First-principles data

compound	symmetry	system	functional	remark	E_form [eV/atom]
CdCu2GeTe4	Ama2	-	SevenNet-l3i5 (machine-learned potential)	-	-0.18
In4Ag5	I4/mmm	-	DFT-r2SCAN	doubtful: it includes the strain energy of another functional's geometry	0.02
CrW4NbTiTa	R-3m	ordering with R-3m symmetry, 0% of pairs unlike	DFT-PBEsol	-	0.01
Hg5Zn2Se3Te4	R3m	-	r²SCAN-L	doubtful: it includes the strain energy of another functional's geometry	-0.25
AlPd2Pt	P4/mmm	-	rMS-RPBEl	-	-0.70
ZnMg5S4Te2	P3m1	-	DFT-HSE06	-	-1.21
LiCe2OsO6	P21/c	-	DFT-r2SCAN	doubtful: it includes the strain energy of another functional's geometry	-2.76
TaTiSe4	C2/m	-	r²SCAN+rVV10	-	-1.12
RbBiS2	R3m	-	DFT-PBEsol	-	-0.79
InBN2	P3m1	-	RPA@r²SCAN	doubtful: it includes the strain energy of another functional's geometry	0.12
Cu2TlRbH4	F-43m	-	DFT (LDA)	-	-0.03
C13H10N4Se5	C2	-	HSE06+D3(BJ)	doubtful: it includes the strain energy of another functional's geometry	0.17
Ta2PtO6	P42/mnm	-	DFT (LDA)	doubtful: it includes the strain energy of another functional's geometry	-2.49
Pt2Nb2S6TeSe	Cm	-	DFT-r2SCAN	doubtful: it includes the strain energy of another functional's geometry	-0.67
Zr4Sr4O11	Amm2	-	DFT (LDA)	doubtful: it includes the strain energy of another functional's geometry	-3.49
Ge4STe3	R3m	-	rSCAN	doubtful: it includes the strain energy of another functional's geometry	-0.05